Ba4O3(0001) surface (R-3m)
functional: r2SCAN+rVV10
surface energy: 0.56 J/m²

Ga2Mg3Sb2TeSe2(010) surface (Imm2)
functional: r2SCAN+rVV10
surface energy: 0.50 J/m²

ScSbTe3(01-18) surface (R3m)
functional: r2SCAN+rVV10
surface energy: 0.46 J/m²

MoTa(111) surface (Cmmm)
functional: r2SCAN meta-GGA
surface energy: 3.19 J/m²

BiSnAsS(10-14) surface (R3m)
functional: r2SCAN+rVV10
surface energy: 0.46 J/m²

Sr4Si4C3(010) surface (P21)
functional: r2SCAN meta-GGA
remark: may be polar
surface energy: 0.55 J/m²

Ru4Nb2ScEr(113) surface (P4/mmm)
functional: r2SCAN meta-GGA
surface energy: 2.35 J/m²

AuKH3(301) surface (I4/mmm)
functional: r2SCAN+rVV10
surface energy: 0.39 J/m²